Calculated properties

## CoP2O6 (cobalt(II) metaphosphate) (C2/c, no. 15), (001) facet, terminated by 2 O over O and P, from the bulk band edges
r2SCAN+U results
electron affinity: 5.14 eV

## Pb2UTeO8 (P2_1/c, no. 14), (010) facet, terminated by O over Pb, from the bulk band edges
r²SCAN results
electron affinity: 4.17 eV

## Ag2MgSiSe3S (Cm, no. 8), (001) facet, terminated by a half-occupied layer of Ag over 2 Se, from the bulk band edges
HSE06 results
electron affinity: 3.47 eV

## NiCoCr4S8 (F-43m), (110) surface, ending in 2 S over 2 Cr, from the bulk band edges
r²SCAN results
electron affinity: 5.63 eV

## Rh2O3(II)-type aluminum(III) oxide, (001) facet, terminated by a half-occupied layer of O over O and Al, from the bulk band edges
HSE06 results
electron affinity: 1.71 eV
experimental value: Al2O3 (phase not stated): electron affinity = 1 eV

## Ag3SbF12 (P-1, no. 2), (110) facet, terminated by F over F and 2 F, from the bulk band edges
HSE06 results
electron affinity: 7.61 eV

## La2CF2 (P-3m1, no. 164), (0001) facet, terminated by F over La, from the bulk band edges
r²SCAN results
electron affinity: 2.40 eV

## gasparite-(La) (lanthanum orthoarsenate), (010) facet, terminated by a half-occupied layer of O over O, from the bulk band edges
r²SCAN results
electron affinity: 2.42 eV

## CaZnO2 (Pnma, no. 62), (101) facet, terminated by Zn over O, from the bulk band edges
r²SCAN results
electron affinity: 1.89 eV

## brannerite-type MgV2O6 (C2/m), (001) surface, ending in O over V, from the bulk band edges
r²SCAN results
electron affinity: 4.41 eV

## CuSCN (P63mc), (21-30) surface, ending in CuSCN over CuSCN, from the bulk band edges
HSE06 results
electron affinity: 2.35 eV

## AlPO4-31 (R-3), (02-21) surface, ending in half a plane of O over O, half a plane of O and O, from the bulk band edges
r²SCAN results
electron affinity: 3.01 eV